Calculated properties

Crystal, Space group, Case, Functional, Remark, Result
baddeleyite-type hafnium oxide, -, "pair made of lutetium replacing hafnium and sulfur replacing oxygen (Lu_Hf–S_O), charge 0, spin 1/2, on the O site with 3 Hf at a mean 2.08 Å, about C1 symmetry, nucleus: Lu with 6 O at 2.14 to 2.31 Å and 1 S at 2.89 Å, part of the defect, 2.89 Å from the atom with the most spin", r2SCAN on HSE06 geometries, this charge is never the stable one; the isotropic part lacks core polarization, isotropic hyperfine constant a_iso of lutetium-175 25.8 MHz; anisotropic ¹⁷⁵Lu hyperfine constant b (A∥ = a + 2b) 9.22 MHz
corundum (alumina), -, "pair made of fluorine replacing oxygen and zinc replacing aluminum (F_O–Zn_Al), charge -2, atom: F with 3 Al at 1.77 to 2.29 Å, 3 O at 2.16 to 2.29 Å and 1 Zn at 2.17 Å, part of the defect", r²SCAN, -, net Bader charge on F in the ground state -0.94 e
ordered Hf0.5Zr0.5O2, Pc, "pair made of lanthanum replacing zirconium and tungsten replacing hafnium (La_Zr–W_Hf), polar orthorhombic phase, Hf and Zr in alternate (001) planes, charge -3, spin 1, about C1 symmetry, nucleus: Zr with 7 O at 2.06 to 2.22 Å, 3.46 Å from the atom with the most spin", DD-PBE0 on HSE06 geometries, not checked against measurements, quadrupolar coupling constant of ⁹¹Zr 24.4 MHz
initially clean Mo(211) after adsorption of 12.4 Br atoms per nm², -, "removal of one surface atom as MoBr3(g), 0.97 nm² cell", rev-vdW-DF2//r2SCAN+rVV10, "not checked against measurements; a rebuilt layer, which a real surface needn't reach; an upper bound; r2SCAN+rVV10's magnetism here may be an artefact", "E_rem, lowest value among the sites found, any ligands sourced from the surface 1.30 eV"
otherwise clean Ge(001)-2×1, -, "reaction I* + H* → HI(g) (recombinative desorption) at the two atoms of one dimer (Ge-I and Sn-H), 2.56 nm² cell", rev-vdW-DF2//r2SCAN+rVV10, r2SCAN+rVV10 missed its lab check on barriers, activation energy Ea 1.15 eV; ΔE‡_rev (adsorbed products) 0.04 eV; overall energy barrier including desorption (largest rise from any state to a later one) 1.54 eV
gaseous GeCl3I, -, name: trichloroiodogermane, G0W0@ωB97X-D3(BJ)//ωB97X-D3(BJ), -, "binding energy of the occupied level numbered 7 from the HOMO, degenerate sets counted once 14.6 eV; binding energy of the occupied level numbered 8 from the HOMO, degenerate sets counted once 18.1 eV"
Ti2CN, I41/amd, "Sn migration by the vacancy mechanism, an ordered alloy, on Ti's site, paired with a vacancy of Ti", r²SCAN, -, net Bader charge of the Sn atom in the transition state 1.97 e; m_Sn at the TS 0 μ_B; defect relaxation volume in the saddle-point configuration 10.6 Å^3; shortest Sn–N separation in the transition-state geometry 2.13 Å; shortest Sn–C separation in the transition-state geometry 2.18 Å
wet-etch step cleaving the Ge-H bond of GeH(SiH3)2-H (SiGe cluster model) with HF and H3O⁺ in water, -, "3 further explicit waters, etchant at 1 mol/L, its parts already together, direct path with no adduct", ωB97M-V/SMD//B3LYP-D4, this method missed its lab check; ωB97M-V's barriers for Ge and SiGe are far above those from measured etch rates, "ΔG‡(25 °C, largest rise from reactants or any earlier minimum) 137.8 kJ mol⁻¹; lg(k/s⁻¹) per bond from Eyring theory at 25 °C and c(preassociated etchant) = 1 mol/L -11.3"
pristine iridium (111) substrate, -, "C atom (in C4H10AlO; bonded to 3 H and C; one of 2 alike) of the adsorbed product of the step AlMe2(OiPr) → AlMe(OiPr)* + Me*, coverage 0.98 per nm²", r2SCAN ΔSCF on r2SCAN+rVV10 geometries, not checked against measurements; the product may have lower forms, "core-level C 1s binding-energy shift (relative to C bonded to 3 H and C in gaseous AlMe2(OiPr), after adding the adsorbate-free surface's work function) -0.57 eV; initial-state part of the C 1s shift (relative to C bonded to 3 H and C in gaseous AlMe2(OiPr), after adding the adsorbate-free surface's work function) 1.28 eV; final-state (screening) part of the C 1s shift (relative to C bonded to 3 H and C in gaseous AlMe2(OiPr), after adding the adsorbate-free surface's work function) -1.85 eV"
"Ca and Ti co-doped wurtzite AlN (16.7% and 16.7% of cation sites, respectively)", -, "(0001) film at -3% biaxial strain, one quasi-random Al32Ca8Ti8N48 cell, lowest unconstrained path found for polarization reversal in 48 formula units", PBEsol, not checked against measurements, switching barrier Eb 59.0 meV per formula unit
β-Si3N4(0001) surface terminated with 6.0 NH2 and 6.0 NH per nm², -, "band of the rock of CH3 bonded to N (the 3rd highest in wavenumber of 3 such; 2 modes per cell) at the reacting site after the step N-H* + Mo(NtBu)2(NMe2)2 → N-Mo(NtBu)2(NMe2)* + HNMe2, 1.5 nm² cell", PBEsol, not checked against measurements; the product may have lower forms, "integrated IR absorption intensity per cell, polarised along the surface normal 0.2 km/mol"
gas-phase dissociative electron attachment e⁻ + MgCp(CF3) → Mg(CF3)⁻ + Cp, -, -, ωB97M-V//ωB97X-D3(BJ), not checked against measurements, thermodynamic threshold energy at 0 K 2.06 eV
hydroxylated MgO(111) with 13.1 μ-OH per nm², -, "etch step *Mg + *OH + HCl(g) + H2O(g) → *Mg-Cl + H2O(g) + H2O(g) (HCl turning OH into H2O, with H2O as the proton's relay), 0.91 nm² cell", transition-state theory on rev-vdW-DF2//r2SCAN+rVV10, not checked against measurements; a higher saddle may lie on the way; a lower path may exist; the products lie above the transition state; the saddle covers only a later part of the step; the saddle may be that of another motion, common logarithm of the rate constant in s⁻¹ at 25 °C for barrier crossing from an intermediate -1.0; common logarithm of the rate constant in s⁻¹ at 250 °C for barrier crossing from an intermediate 5.1; common logarithm of the rate constant in s⁻¹ at 600 °C for barrier crossing from an intermediate 8.4
amorphous ternary oxide containing indium and zinc in a mole ratio of 2 to 1, -, "In atom (neighbours O at 1.99, 2.07 and 2.10 Å; nearest metal In at 2.99 Å; 2.8 Å from the defect) at an O vacancy holding one H (charge 0; as H on metal; the missing O was bonded to 3 In; nearest metals In at 2.1 Å, In at 2.2 Å, In at 2.8 Å, In at 2.9 Å and In at 3.5 Å)", r²SCAN, not checked against measurements; a learned potential made the glass; the structure isn't a minimum in HSE06; this method's Ga and In couplings were 30 to 70% too small in two measured radicals; the isotropic part lacks core polarization; this form is never the stable one in HSE06, a_iso(¹¹⁵In) 1668 MHz; smallest-magnitude eigenvalue of the In-115 hyperfine matrix 1600 MHz; A_mid(¹¹⁵In) (hyperfine principal value of intermediate magnitude) 1604 MHz; principal value of A(¹¹⁵In) with the largest magnitude 1799 MHz
"vacancy-compensated Sc-doped Pca2₁ Hf0.5Zr0.5O2, Sc on 12.5% of cation sites and vacancies on 3.12% of O sites", -, "(111) film at -2% biaxial strain, one quasi-random Hf14Zr14Sc4O62 cell, uniform polarization reversal through the tetragonal structure", PBEsol, not checked against measurements; the polar phase is strongly distorted, switching barrier Eb 17.1 meV per formula unit; total energy change on polarization reversal with the dopant configuration frozen 10.8 meV per formula unit; spontaneous polarization Ps (half the switched charge along c) 41.5 μC/cm2
bare Au(111), -, "ordered monolayer of the sulfonic acid C18H38O3S (R-SO3H → RSO3* + ½ H2, R = octadecyl)", optB88-vdW on rev-vdW-DF2 geometries, "not checked against measurements; without the herringbone reconstruction; a small difference, which magnifies errors", energy change per molecule added on taking the packing density from 3.43 to 3.92 per nm² (negative if energy is released) -2.3 eV; energy change per molecule added on taking the packing density from 3.92 to 4.58 per nm² (negative if energy is released) -3.0 eV
glassy Ga2O3, -, "reaction Ga-O + H2 → Ga-H + H-O of one molecule with one Ga-O bond, at one 1.79 Å bond picked for a low transition state, with the attacked Ga bonded to 4 O, and the leaving O to 2 Ga at an angle of 103° to the bond, before the molecule comes", r2SCAN+rVV10, a learned potential made the glass, Bader charge on Ga at the site of attack 1.90 e; q_Bader(leaving O) -1.23 e
rutile titanium dioxide, P42/mnm, "palladium replacing titanium (Pd_Ti), charge -1, spin 1/2, about D2h symmetry", r2SCAN on HSE06 geometries, -, net unpaired spin on all oxygen atoms combined 0.19 electrons; net unpaired spin on all palladium atoms combined 0.58 electrons; net unpaired spin on all titanium atoms combined 0.23 electrons
ZnO (zinc oxide), -, "arsenic replacing oxygen (As_O), net spin 2 μB at charge +1 and 1 μB at charge 0", r²SCAN, such energies were too low in their lab check, vertical emission energy for radiative capture of an electron by the defect in charge state +1 0.21 eV; vertical absorption energy for exciting an electron from the defect at charge 0 to the conduction band 1.22 eV; E_abs for hole photoemission to the valence band from q = +1 (vertical) 1.05 eV
zinc blende GaN co-doped with 8.33% Mg and 8.33% Ge on the cation sites, -, "stress-free, one quasi-random Ga40Mg4Ge4N48 cell", r2SCAN+rVV10, -, cell volume per cation 22.77 Å^3
4H-silicon carbide, -, "ruthenium interstitial (Ru_i), 4H polytype, charge +1, spin 1/2, about Cs symmetry, nucleus: Si with 4 C at 1.78 to 2.02 Å and 1 Ru at 2.14 Å, 2.14 Å from the atom with the most spin", DD-PBE0 on HSE06 geometries, -, spin-up minus spin-down electron count in the atom's Voronoi cell 0.036 electrons
"hydroxylated hexagonal La2O3(0001), with 10.0 OH per nm²", -, "C atom (in C12H29N3Ta; bonded to N and 3 C) of the adsorbed product of the step O-H* + Ta(NtBu)(NEt2)3 → O-Ta(NtBu)(NEt2)2* + HNEt2, coverage 0.83 per nm²", r2SCAN ΔSCF on r2SCAN+rVV10 geometries, "not checked against measurements; one of several forms of this termination; the surface is metastable, as it has a lower form; the product may have lower forms", initial-state part of the C 1s shift (relative to C bonded to N and 3 C in gaseous Ta(NtBu)(NEt2)3) -0.62 eV
cubic Sc2O3, Ia-3, "N on O's site next to Zr on Sc's site, charge -2, C1 symmetry, local vibrational mode: the only one", r²SCAN, "its lab check passed, but had no case like this; may lie within the host's longitudinal optical band", harmonic ¹⁴N → ¹⁵N isotope shift for the defect N atom -5.2 cm⁻¹; harmonic isotopic shift on replacing a nearby ¹⁶O with ¹⁸O -3.0 cm⁻¹
"Σ3 (111)[1-10] symmetric tilt grain-boundary diffusion of the substitutional In–vacancy pair, vacancy on Ni sites, in CsCl-type NiAl", -, -, PBEsol, not checked against measurements; a lower path may exist, "activation energy for migration along [1-10] 3.04 eV; activation energy for migration along [11-2] 3.04 eV; excess migration barrier over bulk for the easiest direction 0.43 eV; migration barrier in the easiest direction minus the bulk's, plus the segregation energy -1.28 eV"
free-standing (101) slab of tetragonal (P42/nmc) Hf0.5Zr0.5O2 with 6 cation layers, -, "indexed on a 3.6 × 3.6 × 5.2 Å cell, Hf and Zr in alternate planes, 1×2 cell, bare, doped with 2 La for Hf and 1 O vacancy per 90 Å² cell, dopants in the second cation layer at the face with the lower vacuum level before doping", one-shot HSE06 on r2SCAN+rVV10 orbitals and geometries, not checked against measurements, La solution energy with hexagonal La2O3 as reactant and monoclinic HfO2 as product -0.538 eV per La
CdTe (cadmium telluride), -, "hydrogen interstitial (H_i), charge -1, atom: Te with 4 Cd at 2.80 to 3.33 Å, 5.3 Å from the defect", r2SCAN ΔSCF, "such values missed their lab check, which had only other elements", change in tellurium 3d binding energy from its perfect-crystal value -0.48 eV; initial-state Te 3d binding-energy shift with respect to the pristine crystal -0.46 eV; core-hole screening component of the tellurium 3d XPS chemical shift vs. the defect-free crystal -0.02 eV
single interstitial Mg atom in a-Ta4N5, -, "relaxed from the largest voids, mean over sites", r²SCAN, "this method missed its lab check; a learned potential made the glass; the glass settled further at some sites; an estimate, as the glass settled further at some sites; other atoms move most in some hops; single hops understate the barrier to diffusion", "dissolution energy at the saddle point of the lowest-barrier hop, relative to bulk Mg 1.06 eV"
(101)-oriented alpha-cristobalite SiO2 with 4.9 Q3 Si-OH surface sites per nm², -, "band of the Si-O stretch of OH bonded to Si (mixed with the bend of OH bonded to Si; motion of the slab's own bonds; 6 modes per cell) at the reacting site after the step Hf-O-H* + TiCl4 → Hf-O-TiCl3* + HCl (earlier: HfCl4 binds at O-H and loses Cl as HCl, then H2O replaces the grafted group's Cl with OH, releasing HCl (three times)), 1.6 nm² cell", PBEsol, the product may have lower forms, d_avg of the bonds involved in the stretching mode 1.625 Å
bare germanium (001) surface with a 2×1 reconstruction, -, "band of the Ge-H stretch of GeH bonded to three Ge (one mode per cell) at the reacting site after the step AsH3(g) → AsH2* + H* (at the two atoms of one dimer (bare Ge and bare Ge)), 2.6 nm² cell", PBEsol, the product may have lower forms, d_avg of the bonds involved in the stretching mode 1.551 Å
amorphous phase of In-Ga-Zn-O with 4:1:1 cation stoichiometry, -, "In atom (bonded to 5 O; to 6 O without the defect; 2.84 Å from the defect) at an O vacancy (charge +2; the missing O was bonded to 3 In; nearest metals In at 2.3 Å, In at 2.4 Å, In at 2.8 Å, In at 3.6 Å and In at 3.6 Å)", LAK on r2SCAN geometries, "such values missed their lab check, which had only other elements; a learned potential made the glass; includes a lasting rearrangement of the glass", C_Q (e²qQ/h) of ¹¹⁵In -292 MHz
"bare θ-TaN(0001), ending in Ta", -, "surface Ta atom (bonded to 3 N, and to N and Si of the adsorbate; 0.1 Å above the adsorbate-free surface's top heavy atom) beside reacted SiMe2(NMe2)2 (split into C4H12NSi (on Ta) and C2H6N (on Ta)), coverage 1.12 per nm²", r2SCAN on r2SCAN+rVV10 geometries, "the surface is metastable, as it has a lower form; other products may be lower", Ta Bader charge (ground state) 1.08 e; Bader charge of Ta with the core hole (hole charge included) 0.43 e
CH2CCH adsorbed on the mixed aluminum/rhodium-terminated (110) face of RhAl already covered with 5.9 Al(CH3) species per square nanometer, -, 1.01 nm² cell, r2SCAN+rVV10//rev-vdW-DF2, the same calculation in rev-vdW-DF2 missed its lab check on clean surfaces; an adsorbed state may be short-lived, formation energy ΔEf with respect to gaseous CH4 and H2 5.49 eV; change in adsorption energy relative to the clean surface (positive = weaker binding) 1.95 eV